Computed values

At the scalar-relativistic Hartree-Fock level, an isolated pair of neutral As and Rb atoms (lowest electronic state found, relative to the separate atoms) (remark: not checked against measurements) shows an interaction energy ΔE<sub>int</sub> at 1.3 Å of 51.11 eV, an interaction energy ΔE<sub>int</sub> at 1.4 Å of 35.41 eV, an interaction energy ΔE<sub>int</sub> at 1.5 Å of 24.80 eV, an interaction energy ΔE<sub>int</sub> at 1.6 Å of 17.63 eV, an interaction energy ΔE<sub>int</sub> at 1.8 Å of 9.452 eV and an interaction energy ΔE<sub>int</sub> at 2 Å of 5.535 eV.